Calculated properties

SOGGA gives TaCo3 intermetallic [#194] a density of states within about 0.2 eV of the Fermi level of 0.963 states/eV per atom.
HSE12s gives the (101) surface plane of AgCu5Zn4 intermetallic [#123] (11.4 Å thin film) (remark: doubtful: the k-mesh, or the interpolation on it, may be too coarse) a density of states within about 0.2 eV of the Fermi level of 0.242 states/eV per atom.
DFT (PBEsol) predicts that ordered Zr2Ge0.5Si0.5 (101) [#124] (8.3 Å thin film) has a density of states within about 0.2 eV of the Fermi level of 0.873 states/eV per atom.
PBEsol+SOC predicts that Co3Ni2 intermetallic [#166] has a density of states within about 0.2 eV of the Fermi level of 1.132 states/eV per atom, a largest spin moment on one atom of 1.625 μB and a largest orbital moment on one atom, in size of 0.069 μB.